First-principles data

r2SCAN+rVV10 predicts that isopropoxodimethylaluminium adsorbed on a full inhibitor layer of acetic acid (bound by AcOH → C2H3O2* + ½ H2; 6.7 per nm²) on bare copper(111) (surface cell area 1.48 nm²) (remark: not checked against measurements; the inhibitors move aside, over an unknown barrier) has a molecular adsorption energy (negative if bound) of -0.78 eV.
rev-vdW-DF2//r2SCAN+rVV10 gives tetrakis(dimethylamido)hafnium adsorbed on a full inhibitor layer of methanethiol (bound by MeSH + OH* → CH3S* + H2O; 3.3 per nm²) on amorphous HfO2 with 6.7 OH per nm² (1.19 nm² cell) (remark: not checked against measurements; one patch of a glass that a learned potential made) a molecular adsorption energy (negative if bound) of -0.85 eV.